Calculated properties

| compound | space group | system | functional | remark | E_f [eV atom⁻¹] | measured |
|---|---|---|---|---|---|---|
| HgZn5S6 | P3m1 | - | GGA-PBE | doubtful: it includes the strain energy of another functional's geometry | -0.70 | - |
| B2 NiMn | Pm-3m | - | PET-OMat-S (machine-learned potential) | - | -0.07 | - |
| Ca2ScTaO6 | P4/mmm | - | GGA-PBE | doubtful: it includes the strain energy of another functional's geometry | -3.03 | - |
| B3NP2 | Imm2 | - | GGA-PBEsol | - | -0.43 | - |
| RhCu3 | Cmme | - | GGA-PBE | doubtful: it includes the strain energy of another functional's geometry | 0.12 | - |
| Au2ZnSnS4 | I-42m | - | GGA-PBEsol | - | -0.25 | - |
| CdZnAl4O8 | Cm | - | r2SCAN+D3(BJ) | doubtful: it includes the strain energy of another functional's geometry | -2.70 | - |
| Tl2Na2OBr2 | I4/mmm | - | MACE-MPA-0 (machine-learned potential) | doubtful: it includes the strain energy of another functional's geometry | -1.08 | - |
| 2H-WSSe | - | - | LDA | doubtful: it includes the strain energy of another functional's geometry | -0.80 | - |
| wurtzite GaP | - | - | GGA-PBEsol | - | -0.40 | GaP (cubic, F-43m): formation enthalpy = -102.5 kJ/mol, or -0.5312 eV/atom (298 K) |
| MgPbSe2 | R-3m | - | LDA | - | -0.93 | - |
| Li3CuO3 | P42/mnm | - | SevenNet-0 (machine-learned potential) | - | -1.48 | - |
| In3Ga2AsSb4 | R3m | - | PET-OMAD-S (machine-learned potential) | - | -0.10 | - |
| GeIn2S2Te2 | I-4m2 | - | GGA-PBEsol | - | -0.19 | - |
| ScTaSbP | P-6m2 | P-6m2 order with 35% unlike pairs | GGA-PBEsol | - | -0.85 | - |
| PbSnSe3 | R3m | - | LDA | doubtful: it includes the strain energy of another functional's geometry | -0.33 | - |
| KBaPbNbO6 | F-43m | - | GGA-PBEsol | - | -2.24 | - |
| HfZrNbS6 | P3m1 | - | PBE+D3(BJ) | - | -1.46 | - |
| ZrMoN2 | P-3m1 | - | GGA-PBE | - | -0.84 | - |
| Ag2CuIn | P3m1 | - | GGA-PBEsol | - | 0.10 | - |
| TaNbBi2 | Imm2 | - | GGA-PBEsol | - | 0.38 | - |
| GdCdO2Br | P21/m | - | PBE+U | - | -2.48 | - |
| Li2IrO3 | C2/m | - | GGA-PBE | - | -1.14 | - |
| Ti2TaWRu4 | P4/mmm | - | PET-OMat-S (machine-learned potential) | - | -0.35 | - |
| BiSbSeTe2 | C2/m | - | LDA | - | -0.22 | - |
| Fe5Pt3Ni2 | P4/mmm | - | GGA-PBE | doubtful: it includes the strain energy of another functional's geometry | -0.11 | - |
| Ni2InSb | P21 | - | AM05 | doubtful: it includes the strain energy of another functional's geometry | -0.04 | - |
| Au3VSe3S | R3m | - | GGA-PBE | - | -0.28 | - |
| BaAl2ZrO6 | P4/mmm | - | PW91 | doubtful: it includes the strain energy of another functional's geometry | -3.00 | - |
| In3Al3AsSb5 | P3m1 | - | LDA | - | -0.11 | - |
| Li2BiNbO6 | R3 | - | revPBE | doubtful: it includes the strain energy of another functional's geometry | -1.73 | - |
| AuCuSn2 | Imm2 | - | GGA-PBEsol | - | -0.13 | - |